According to r2SCAN, SrMg8Ag4 (space group I4/mmm) has a G of 19 GPa and an elastic modulus (E) of 51 GPa.

According to r2SCAN, In5Mn2Hf4 (space group P2/m) has a G of 55 GPa and an elastic modulus (E) of 138 GPa.